First-principles data

Calculations on Er on Ba's site in Ba2Si (Pnma) (site 4c at 0.15 0.25 0.58) with HSE06 (remark: further charges may be stable; 4f levels left out) yield a (+1/0) thermodynamic transition level above the valence band edge of 0.30 eV and a (+1/0) thermodynamic transition level below the conduction band edge of 0.00 eV.